hybrid DFT (HSE06) gives a Mn dopant on a Si site (Mn(Si)) in sinoite (N₂OSi₂) (net spin moment: 2 μB for charge +1, 3 μB for charge 0) an offset ΔQ of the potential energy curve minima for charge states +1 and 0 of 1.74 amu^½ Å and a largest shift in atomic position between the relaxed +1 and 0 charge states of 0.28 Å.